| formula | symmetry | system | method | calculated direct gap Eg,dir [eV] |
|---|---|---|---|---|
| Ca3CdO4 | Pmmm | -1.5% biaxial strain in the (001) plane, other dimensions held | HSE06 | 4.408 |
| CdMgLi₂Sb₂ | #115 | - | revPBE0 | 2.331 |